Computed values

Within HSE06 + spin-orbit coupling, α-LaS2 (#14) is found to have a σ/τ (undoped, best-conducting axis, 900 K) of 0.0032 ×10¹⁸ per Ω m s, a second-largest eigenvalue of the σ/τ tensor at zero doping and 900 K of 0.0026 ×10¹⁸ per Ω m s and an undoped conductivity-to-relaxation-time ratio in the third most conductive principal direction at 900 K of 0.00096 ×10¹⁸ per Ω m s.
TiS2 (#186) was studied in HSE06 + spin-orbit coupling, where its relaxation-time-normalized electrical conductivity of the undoped crystal at 600 K equals 0.026 ×10¹⁸ per Ω m s and its relaxation-time-normalized electrical conductivity of the undoped crystal at 900 K equals 0.41 ×10¹⁸ per Ω m s.
Within HSE06 + spin-orbit coupling, BaLaAuTeSe2 (#63) is found to have a conductivity-to-relaxation-time ratio (undoped, a direction, 900 K) of 0.00047 ×10¹⁸ per Ω m s, a σb/τ (undoped, 900 K) of 5.9e-05 ×10¹⁸ per Ω m s and a ratio of c-axis electrical conductivity to relaxation time at 900 K without doping of 0.00020 ×10¹⁸ per Ω m s.
ScHCl (#166) was studied in HSE06 + spin-orbit coupling, where its relaxation-time-normalized electrical conductivity of the undoped crystal at 300 K equals 33 ×10¹⁸ per Ω m s, its relaxation-time-normalized electrical conductivity of the undoped crystal at 600 K equals 35 ×10¹⁸ per Ω m s and its relaxation-time-normalized electrical conductivity of the undoped crystal at 900 K equals 38 ×10¹⁸ per Ω m s.
KSnSb (#186) was studied in r2SCAN + spin-orbit coupling (remark: The undoped crystal's own electrons and holes change the coefficient by 10 μV/K or more up to 10¹⁸ per cm³ at 600 K and up to 10¹⁹ at 900 K, and the second set's often at heavier doping and lower temperature too. Those values, of which some even have their sign reversed, hang on the gap, and on giving electrons and holes the same relaxation time. r2SCAN usually makes a gap too narrow. HSE06 gives these bands a gap of 0.64 eV), where its relaxation-time-normalized electrical conductivity of the undoped crystal at 300 K equals 0.00016 ×10¹⁸ per Ω m s, its relaxation-time-normalized electrical conductivity of the undoped crystal at 600 K equals 0.055 ×10¹⁸ per Ω m s and its relaxation-time-normalized electrical conductivity of the undoped crystal at 900 K equals 0.49 ×10¹⁸ per Ω m s.
Within r2SCAN + spin-orbit coupling, Tl2CdGeTe4 (I-42m) (remark: The undoped crystal's own electrons and holes change the coefficient by 10 μV/K or more up to 10¹⁹ per cm³ at 600 K and up to 10¹⁹ at 900 K, and the second set's often at heavier doping and lower temperature too. Those values, of which some even have their sign reversed, hang on the gap, and on giving electrons and holes the same relaxation time. r2SCAN usually makes a gap too narrow. HSE06 gives these bands a gap of 0.59 eV) is found to have a relaxation-time-normalized electrical conductivity of the undoped crystal at 300 K of 0.00092 ×10¹⁸ per Ω m s, a relaxation-time-normalized electrical conductivity of the undoped crystal at 600 K of 0.13 ×10¹⁸ per Ω m s and a relaxation-time-normalized electrical conductivity of the undoped crystal at 900 K of 0.83 ×10¹⁸ per Ω m s.
Ag2GeTe2S (#36) was studied in HSE06 + spin-orbit coupling, where its relaxation-time-normalized electrical conductivity of the undoped crystal at 600 K equals 0.011 ×10¹⁸ per Ω m s and its relaxation-time-normalized electrical conductivity of the undoped crystal at 900 K equals 0.13 ×10¹⁸ per Ω m s.
Within r2SCAN + spin-orbit coupling, orthorhombic BaSi2 (Pnma) (remark: The undoped crystal's own electrons and holes change the coefficient by 10 μV/K or more up to 10¹⁸ per cm³ at 900 K, and the second set's often at heavier doping and lower temperature too. Those values hang on the gap, and on giving electrons and holes the same relaxation time. r2SCAN usually makes a gap too narrow. HSE06 gives these bands a gap of 1.28 eV) is found to have a conductivity-to-relaxation-time ratio (undoped, a direction, 600 K) of 0.00039 ×10¹⁸ per Ω m s, a conductivity-to-relaxation-time ratio (undoped, a direction, 900 K) of 0.020 ×10¹⁸ per Ω m s, a σb/τ (undoped, 600 K) of 0.00032 ×10¹⁸ per Ω m s, a σb/τ (undoped, 900 K) of 0.017 ×10¹⁸ per Ω m s, a ratio of c-axis electrical conductivity to relaxation time at 600 K without doping of 0.00028 ×10¹⁸ per Ω m s and a ratio of c-axis electrical conductivity to relaxation time at 900 K without doping of 0.013 ×10¹⁸ per Ω m s.
CaRh2O4 (#62) was studied in r2SCAN + spin-orbit coupling (remark: The undoped crystal's own electrons and holes change the coefficient by 10 μV/K or more up to 10¹⁹ per cm³ at 900 K, and the second set's often at heavier doping and lower temperature too. Those values, of which some even have their sign reversed, hang on the gap, and on giving electrons and holes the same relaxation time. r2SCAN usually makes a gap too narrow. HSE06 gives these bands a gap of 2.76 eV; The holes are so heavy that they may hop rather than move in bands, which the calculation assumes), where its relaxation-time-normalized electrical conductivity of the undoped crystal at 900 K equals 0.0060 ×10¹⁸ per Ω m s.
MgGaAlTe4 (#82) was studied in r2SCAN + spin-orbit coupling, where its conductivity-to-relaxation-time ratio (undoped, a direction, 900 K) equals 0.00046 ×10¹⁸ per Ω m s and its ratio of c-axis electrical conductivity to relaxation time at 900 K without doping equals 0.00053 ×10¹⁸ per Ω m s.
PtSeO3 (#11) was studied in r2SCAN + spin-orbit coupling, where its relaxation-time-normalized electrical conductivity of the undoped crystal at 900 K equals 8.5e-05 ×10¹⁸ per Ω m s.
BiCuMo2O8 (#1) was studied in HSE06 + spin-orbit coupling, where its relaxation-time-normalized electrical conductivity of the undoped crystal at 900 K equals 0.00054 ×10¹⁸ per Ω m s.